First-principles data

Sc4RhCu2Al (space group R-3m) by PET-OMat-S (machine-learned potential) (remark: without LO-TO splitting) → maximum zone-center phonon frequency (no LO-TO splitting) 301 cm^-1
TaW2CN2 (space group P3m1) by MS2 → DOS within ~0.2 eV of E_F 0.331 states/eV per atom